First-principles data

amorphous InGaZnO4 (a-InGaZnO4), O atom (bonded to 1 In, 1 Ga and 1 Zn; 2.42 Å from the defect) at interstitial H (charge +1; as a hydroxyl; nearest metals Ga at 2.4 Å, Zn at 2.5 Å, Zn at 2.7 Å, Zn at 2.8 Å and Ga at 3.0 Å)
functional: HSE06 on r²SCAN geometries
remark: such values missed their lab check; a learned potential made the glass
quadrupole coupling C_Q of ¹⁷O: 5.49 MHz

Mo((CH3)3CN)2(N(CH3)2)2(NH) adsorbed on Mo/N-terminated β-Mo2N(001)
functional: r²SCAN+rVV10//rev-vdW-DF2
remark: the same calculation in rev-vdW-DF2 missed its lab check
formation energy (against Mo(s), CH4(g), NH3(g) and H2(g)): 6.33 eV